Crystal; Symmetry; Case; Functional; Remark; Result
TS geometry for migration of atomic fluorine into the Ti₅Si₃(0001) surface terminated by both Si and Ti; -; the most weakly bound atom of an adsorbed layer of 4.2 F atoms/nm² (2 per cell), with the others left on the surface, between its most stable site up to 2.15 Å deep and that 2.15 to 4.3 Å deep; rev-vdW-DF2; -; "ν⊥(F) (lower of two modes perpendicular to the path, fixed host) 384 cm⁻¹; vibrational wavenumber of F in the frozen host (upper of two modes normal to the path) 388 cm⁻¹"
amorphous In-Ga-Zn oxide (In:Ga:Zn = 5:1:3); -; nearest metal to an H on metal at an O vacancy holding two H (charge 0); HSE06 ΔSCF on r²SCAN geometries; "not checked against measurements; a learned potential made the glass; some sites include a lasting rearrangement of the glass"; "In 3d BE shift vs. the defect-free film's In mean (average of 8 In sites) 0.02 eV; lowest In 3d chemical shift from the mean indium binding energy in the defect-free film (8 sites where the atom is indium) -0.64 eV; In 3d chemical shift with respect to the average In 3d binding energy in the defect-free film, highest of 8 sites where that atom is indium 0.64 eV; 1-standard-deviation spread of the In 3d XPS chemical shift over the 8 sites at which that atom is indium 0.40 eV; In 3d core-level binding energy shift relative to the In average in the defect-free film, averaged over the 4 sites bonded to 4 O and 1 H 0.12 eV; In 3d core-level binding energy shift relative to the In average in the defect-free film, averaged over the 3 sites bonded to 5 O and 1 H -0.19 eV"
ZrSi₂; Cmcm, no. 63; (101) surface plane, C49 structure, axes c < a < b, 13.0 Å slab, relaxed in the 1×1 cell, a cut that shares one atomic plane's atoms between the two sides, with Si outermost on one side and Zr and Si on the other, on the side cut with Si outermost, for the Si atom 0.07 Å below the outermost atom; r2SCAN; may depend on the slab's thickness; "out-of-plane displacement Δz from the bulk site (positive outward) 0.30 Å; in-plane shift Δr∥ from the bulk lattice site 0.29 Å; QTAIM atomic charge -0.74 e; d_min(Si-Si) 2.339 Å"
gaseous GeCl(NMe2)2; -; name: chlorobis(dimethylamido)germanium; binary-encounter-Bethe (BEB) theory on G0W0 levels//ωB97X-D3(BJ); not checked against measurements; position of the maximum in the electron ionisation cross-section 70 eV